{"formula": "Ca₄AsSeSCl", "sg": "I4̄m2, no. 119", "xc": "r2SCAN+D3(BJ)-ATM", "remark": "without LO-TO splitting", "top optical phonon [cm-1]": 233}
{"formula": "NiLa₂P₂", "sg": "I4/mmm, no. 139", "xc": "DFT-HSE06", "density of states within about 0.2 eV of the Fermi level [states/eV per atom]": 0.148, "elastic constant C11 [GPa]": 134.6, "elastic constant C12 [GPa]": 61.98, "elastic constant C13 [GPa]": 6.13, "elastic constant C33 [GPa]": 146.7, "elastic constant C44 [GPa]": -6.25}
{"formula": "KAlSiO4", "sg": "I-4", "case": "+1.2% biaxial strain in the (110) plane", "xc": "HLE17", "computed band gap [eV]": 6.17}
{"formula": "LaCoNiB2", "sg": "I-4m2", "xc": "r2SCAN+rVV10", "resistivity times mean free path, ρλ (along c) [10⁻¹⁶ Ω m²]": 10.43}